Simulation summary

Calculations on oxygen vacancy with incorporated selenium near the interface between amorphous Al₂O₃ and the amorphous InGaZnO₄ beneath it (d_int = 0.2 Å (in a-InGaZnO₄, from interface #1)) with r2SCAN (remark: one site in one model; a lower structure may be missing; not checked against measurements) yield a Se binding energy with EF at the conduction band edge of a-InGaZnO₄ (free-atom reference, positive = bound) of 1.73 eV.